Pb2Zr11N10 (P-3m1, trigonal) by r²SCAN → elongation of the Wulff polyhedron 1, percentage of total facet area from the dominant form in the equilibrium morphology 90 %, weighted surface energy γ̄ (Wulff shape) 0.26 J/m^2
Nd4Te3 (I-43d) by r2SCAN+rVV10 → elongation of the Wulff polyhedron 1, flatness of the Wulff polyhedron 1, weighted surface energy γ̄ (Wulff shape) 0.98 J/m^2, energy of formation of a 5 nm nanocrystal -1.228 eV atom⁻¹, Wadell sphericity of the Wulff polyhedron 0.98, {100} Wulff area fraction 1 %
Ba3Ag4Bi4 (Immm, orthorhombic) by r2SCAN+rVV10 → elongation of the Wulff polyhedron 1.05, flatness of the Wulff polyhedron 1.23, percentage of total facet area from the dominant form in the equilibrium morphology 28 %, weighted surface energy γ̄ (Wulff shape) 0.67 J/m^2, energy of formation of a 5 nm nanocrystal -0.480 eV atom⁻¹, Wadell sphericity of the Wulff polyhedron 0.95
Y6ZnS4 (Cmcm) by r²SCAN → elongation of the Wulff polyhedron 1.14, flatness of the Wulff polyhedron 1.07, percentage of total facet area from the dominant form in the equilibrium morphology 50 %, weighted surface energy γ̄ (Wulff shape) 0.95 J/m^2, energy of formation of a 5 nm nanocrystal -1.569 eV atom⁻¹, Wadell sphericity of the Wulff polyhedron 0.88
La2ThScNi4 (P2_1/m, monoclinic) by r²SCAN → elongation of the Wulff polyhedron 1.09, flatness of the Wulff polyhedron 1.77, percentage of total facet area from the dominant form in the equilibrium morphology 46 %, weighted surface energy γ̄ (Wulff shape) 0.86 J/m^2, energy of formation of a 5 nm nanocrystal -0.179 eV atom⁻¹, Wadell sphericity of the Wulff polyhedron 0.85
Hf4Sn2N3 (C2/m, monoclinic) by r²SCAN → elongation of the Wulff polyhedron 1.01, flatness of the Wulff polyhedron 3.88, percentage of total facet area from the dominant form in the equilibrium morphology 65 %, weighted surface energy γ̄ (Wulff shape) 0.64 J/m^2, energy of formation of a 5 nm nanocrystal -1.165 eV atom⁻¹, Wadell sphericity of the Wulff polyhedron 0.65
Pd6Te (R-3m, rhombohedral) by r²SCAN → elongation of the Wulff polyhedron 1, flatness of the Wulff polyhedron 1.1, weighted surface energy γ̄ (Wulff shape) 1.16 J/m^2, energy of formation of a 5 nm nanocrystal 0.010 eV atom⁻¹, Wadell sphericity of the Wulff polyhedron 0.95
Y5Si4 (P2_1/c, monoclinic) by r²SCAN → elongation of the Wulff polyhedron 1.05, flatness of the Wulff polyhedron 1.04, percentage of total facet area from the dominant form in the equilibrium morphology 18 %, weighted surface energy γ̄ (Wulff shape) 1.24 J/m^2, energy of formation of a 5 nm nanocrystal -0.608 eV atom⁻¹, Wadell sphericity of the Wulff polyhedron 0.96